First-principles data

At the DFT-r2SCAN level, the Hf-N pair (Hf_Y–N_O) in cubic Y2O3 (No. 206) shows a (1+/3+) CTL above the VBM of 0.56 eV, a (0/1+) CTL above the VBM of 1.34 eV and a (1-/0) CTL above the VBM of 4.65 eV. At the DD-RSH-CAM level, interstitial H in CuNbO3 (P21/c) shows a (0/1+) CTL above the VBM of 2.37 eV and a (0/1+) CTL below the CBM of 0.00 eV. At the DFT-r2SCAN level, the S-Ga pair (S_O–Ga_i) in monoclinic Ga2O3 (remark: S_O–Ga_i(+5) may not be converged; S_O–Ga_i(+3) may not be converged) shows a (3+/5+) CTL above the VBM of -0.01 eV. At the DD-RSH-CAM level, interstitial S (S_i) in sinnerite (Cu6As4S9) (remark: further charges may be stable) shows a (2-/0) CTL above the VBM of 0.95 eV and a (2-/0) CTL below the CBM of 0.33 eV.